| crystal | symmetry | theory | remark | calculated k-mesh bandgap (can be wider than the actual bandgap, values under 0.1 eV given as 0) [eV] |
|---|---|---|---|---|
| cubic LuCr4Mn3O12 | No. 204 | DFT-r2SCAN | - | 1.24 |
| monoclinic CsInV2O7 | No. 13 | DFT-r2SCAN | - | 2.47 |
| orthorhombic Fe2Co2Al2O9 | No. 55 | PBE+U | - | 1.39 |
| trigonal Mn6AgCu2O12 | No. 147 | PBE+U | - | 0.00 |
| NiBi2O4 | P42/mbc | DFT-r2SCAN | - | 1.60 |
| triclinic LiCoMnO3 | No. 2 | PBE+U | - | 1.21 |
| orthorhombic Ca2Sm2Ni4Si3 | No. 63 | DFT-PBE | 4f levels left out | 0.00 |
| monoclinic Rb3MnO3 | No. 14 | DFT-r2SCAN | - | 1.68 |